compound & symmetry & theory & ρ [g/cm3] & energy relative to the most stable decomposition products [meV atom⁻¹] & crystal binding energy relative to isolated atoms [eV atom⁻¹] \\
\hline
rhombohedral CaGa$_{10}$O$_{16}$ & #160 & r2SCAN & 5.67 & 52 & 4.94 \\